Calculated properties

Q: What does DFT-HSE06 give for a complex of substitutional Sc on the Hf site and H in an interstitial position (Sc_Hf–H_i) in ferroelectric orthorhombic HfO2 (charge -1, spin 1/2, about C1 symmetry, nucleus: Hf with 7 O at 2.03 to 2.27 Å, 4.71 Å from the atom with the most spin) (remark: this charge is never the stable one; the electron may be partly the host's own)?
A: The spin-up minus spin-down electron count in the atom's Voronoi cell is 0.006 electrons, the N_s↑ − N_s↓ in the atom's PAW sphere is 0.001 electrons and the integrated d spin density inside the atomic PAW sphere is 0.006 electrons.

Task: estimate the DFT-HSE06 result for a complex of substitutional Cd on the Ga site and the Ga vacancy (CdGa–VGa) in zinc-blende GaP (space group F-43m) (lowest formation energy configuration for each q) (remark: the pair may not be bound; not checked against measurements).
Answer: ε(-3/-4) − E_VBM at ΔV/V = -1.5% (hydrostatic) 1.717 eV, ε(-3/-4) − E_VBM at ΔV/V = +1.5% (hydrostatic) 1.693 eV, thermodynamic transition level -3/-4 above the valence band edge for -2% biaxial strain on (001), in the most stable defect orientation 1.759 eV, thermodynamic transition level -3/-4 above the valence band edge for +2% biaxial strain on (001), in the most stable defect orientation 1.578 eV, ε(-3/-4) − E_VBM for the lowest-energy orientation under [110] uniaxial stress at -1% strain 1.719 eV and ε(-3/-4) − E_VBM for the lowest-energy orientation under [110] uniaxial stress at +1% strain 1.676 eV

Q: What does LAK on r2SCAN geometries give for an O atom (bonded to 1 Ga and 3 Zn; 3.34 Å from the defect) at an O vacancy (charge 0; the missing O was bonded to 4 Zn; nearest metals Zn at 1.5 Å, Zn at 1.8 Å, Zn at 1.9 Å, Zn at 2.5 Å and Zn at 3.3 Å) in amorphous gallium-zinc oxide (1:5 Ga:Zn) (remark: such values missed their lab check; a learned potential made the glass)?
A: The electric quadrupole coupling constant C_Q of the O-17 nucleus is -4.41 MHz.

Task: estimate the optB86b-vdW on r2SCAN geometries result for Pt diffusion via vacancies in Al2 Au1 (space group Fm-3m) (starting from Pt_Al + V_Al, lowest-energy pair with Pt moved to the Au site) (remark: not checked against measurements; activation energies built on it missed their lab check).
Answer: migration barrier in all three dimensions 1.44 eV and energy of the highest solute–vacancy exchange transition state above the lowest-energy solute–vacancy pair 1.44 eV

Q: What does DFT-HSE06 give for near-interface Al_In in an a-Al2O3/a-In3GaZn2O8 stack (at a depth of 2.3 Å in amorphous In3GaZn2O8 from interface 1, 5-fold coordinated by O) (remark: one site in one model; involves a charge at which the stack's own anions bond to each other; this method missed its lab check; includes rebonding)?
A: The mass-weighted atomic displacement on charge capture or emission, ΔQ (+2/0) is 14.1 amu^½ Å.

Q: What does DFT-HSE06 give for N replacing O, plus added H, near the interface of an amorphous SiO2 layer on amorphous InGaZnO4 (1.1 Å from interface 2 on the amorphous InGaZnO4 side) (remark: one site in one model; includes a wider rearrangement of the stack; an unsure charge correction; the passivant doesn't stay bonded at the defect; not checked against measurements)?
A: The binding energy of H relative to a free H atom (positive if bound), Fermi level at the VBM of amorphous InGaZnO4 is 4.51 eV and the hydrogen binding energy (positive when bound, relative to the free atom) for a midgap Fermi level in amorphous InGaZnO4 is 3.20 eV.

Task: estimate the RPBE on r2SCAN geometries result for Y diffusion via vacancies in Ru1 Si1 (space group Pm-3m) (substitutional on the Ru site, paired with V_Ru) (remark: not checked against measurements; an upper bound; activation energies built on it missed their lab check).
Answer: migration barrier in all three dimensions 2.96 eV and energy of the highest solute–vacancy exchange transition state above the lowest-energy solute–vacancy pair 1.88 eV

Task: estimate the DFT-r2SCAN result for a Ga atom (bonded to 6 O; 3.44 Å from the defect) at interstitial H (charge -1; as H on metal; nearest metals Ga at 1.6 Å, Zn at 1.8 Å, Ga at 2.8 Å, Ga at 2.9 Å and Ga at 3.0 Å) in amorphous mixed oxide of indium, gallium and zinc in the atomic proportions 1:4:1 (remark: such values missed their lab check; a learned potential made the glass; usually not the lowest form at this charge).
Answer: ⁷¹Ga C_Q 18.8 MHz and electric-field-gradient (EFG) asymmetry η 0.79

Task: estimate the rev-vdW-DF2 result for the reaction Ir(MeCp)(cod)* + O* → Ir(cyclo[CCH2CH2CHCHCH2CH2CH])(MeCp)* + OH* on Ir(211) precovered with 7.7 O per nm² (1.82 nm² cell, cod: 1,5-cyclooctadiene).
Answer: C–H distance in the transition state, breaking bond 1.56 Å, H-O separation at the saddle point for the nascent bond 1.09 Å, absolute value of the transition-state imaginary frequency, frozen slab 430 cm⁻¹, transition-state net Bader charge of the adsorbate 0.21 e and ZPE(TS) − ZPE(reactant state) -0.16 eV

Task: estimate the TASK result for N replacing O, plus added H, near the interface of an amorphous HfO2 layer on amorphous In3GaZn2O8 (2.6 Å from interface 1 on the amorphous In3GaZn2O8 side) (remark: one site in one model; one charge is only metastable; the glass itself may hold the carrier; the passivant doesn't stay bonded at the defect; the same calculation in HSE06 missed its lab check).
Answer: thermodynamic transition level ε(+1/0) relative to the valence band maximum of amorphous In3GaZn2O8 -0.56 eV

Q: What does DFT-HSE06 give for near-interface In_Hf in an a-HfO2/a-InGaZn4O7 stack (at a depth of 6.0 Å in amorphous HfO2 from interface 2, 6-fold coordinated by O) (remark: one site in one model)?
A: The net spin moment of the cell at charge 0 is 1 Bohr magnetons, the nearest-neighbor distance of the In atom, to O, charge state 0 is 2.024 Å, the Q(In) from IAO analysis, charge state 0 is 1.17 e and the Hirshfeld spin population of the most spin-polarized atom, O, charge state 0 is 0.72 Bohr magnetons.

Task: estimate the DFT-r2SCAN result for substitutional Ga on the In site (GaIn) in Al3 As4 In1 (space group P-43m) (atomically ordered alloy).
Answer: Q_Bader(Ga), q = 0 0.78 e